DFT results

According to r2SCAN+SOC, TaCuAl$_{6}$ [P4/mmm] has a density of states within about 0.4 eV of the Fermi level of 0.486 states/eV per atom.

At the DFT-PBEsol level, the (100) surface of Cs2PbCl2Br2 [I4/mmm] (5.6 Å film) shows a surface energy of 0.1 J/m2.

At the DFT-PBEsol level, Mn$_{3}$FeCo$_{4}$ [Pmm2] shows a volume of 10 Å³/atom.

At the r2SCAN-L level, Pt replacing Ta in trirutile Ta$_{2}$VO$_{6}$ (1 in 8) (remark: not the ground state; doubtful: the moment doesn't fit the electron count, so bands are partly filled on this k-mesh) shows a calculated gap between filled and empty levels of 0.000 eV.

At the PET-OMat-S (machine-learned potential) level, Sr$_{2}$Ni$_{3}$Pd$_{3}$Sn [P1] shows a volume of 19 Å³/atom.

According to DFT-HSE06, Sc4ZrPd5 [P4/mmm] has a calculated band gap of 0.0 eV.

At the DFT-r2SCAN level, Mn replacing Ni (next to 12 Ni) in Ni$_{3}$Fe [P4/mmm] (1 in 24) shows a substitution energy of -0.8 eV.

At the MACE-MPA-0 (machine-learned potential) level, Sn replacing Sb (site 6 of 6) in Sb$_{6}$Se$_{2}$Te$_{7}$ [P1] (1 in 12) (remark: doubtful: it includes the strain energy of another functional's geometry) shows a substitution energy of -0.3 eV.

According to DFT-HSE06, a neutral Sn antisite on the Se site (next to 3 Pb and 3 Sn) in Pb$_{2}$SnS$_{2}$Se [P1] (36-atom cell) has a mean outward shift of the defect site's first shell of neighbours of -0.021 Å and a largest shift of a host atom of 0.424 Å.

According to rVV10, a sheet of Nb4GeSe8 [C2/m] (1 layer) has a cleavage energy of 0.5 J/m2.

According to MACE-MPA-0 (machine-learned potential), CaRh$_{2}$B$_{2}$(010) surface [Fddd] (4.6 Å film) has a surface energy of 1.5 J/m2.

According to DFT-PBEsol, Ge replacing Mn in L21 MnCo$_{2}$Sn (1 in 8) has a density of states within about 0.4 eV of the Fermi level of 0.436 states/eV per atom, a spin polarisation near the Fermi level of 38.71 %, a net spin moment of the cell of 37.12 μB and a largest spin moment on one atom of 3.205 μB.

At the DFT-r2SCAN level, a (100) surface slab of SrPdZnSn$_{2}$ (about 9 Å thick (on the ordered crystal's own axes), with Au for the outermost Pd) shows a density of states within about 0.2 eV of the Fermi level of 0.440 states/eV per atom.

According to DFT-HSE06, Pd$_{6}$CuZn$_{2}$ [Fmmm] has a density of states within about 0.4 eV of the Fermi level of 0.320 states/eV per atom.

At the SG4 level, Ga replacing Zn (next to 6 Cu and 8 Zn) in Cu$_{4}$Zn$_{3}$ [I4/mmm] (1 in 15) shows a density of states within about 0.4 eV of the Fermi level of 0.257 states/eV per atom.

According to HISS, Mg$_{2}$CdZnSe$_{4}$(100) surface [I$\bar{4}$2m] (11.8 Å film) has an electron affinity of 5.1 eV.

At the DFT-r2SCAN level, Ga substituting for Hg (9-fold site) in Ca5Hg3 [Fmmm] (1 in 12) shows a substitution energy of 0.2 eV.

At the DFT (LDA) level, In$_{2}$GeS(110) surface [I$\bar{4}$2d] (8.5 Å film) shows an electron affinity of 4.2 eV.

At the HSE06+D3 level, an ultrathin sheet of Hf$_{2}$TiS$_{4}$Se$_{2}$ [C2/m] (1 layer) shows a calculated smallest direct gap of 1.129 eV.

At the DFT-r2SCAN level, Sr2CuAsO [P21/m] shows an elastic Debye temperature of 330.1 K.

According to MS-B86bl, Cs$_{2}$PbF$_{2}$Cl$_{2}$(100) surface [I4/mmm] (12.2 Å film) has an electron affinity of 1.3 eV.

At the r2SCAN+SOC level, V$_{4}$Pd$_{5}$ [I4/mmm] shows a calculated band gap of 0.0 eV.

At the AM05 level, Mo replacing Au in A15 Nb$_{3}$Au (1 in 8) shows a density of states within about 0.4 eV of the Fermi level of 1.094 states/eV per atom.

According to DFT-r2SCAN, aluminium antimonide [P6$_{3}$/mmc] has a density of states within about 0.4 eV of the Fermi level of 0.333 states/eV per atom.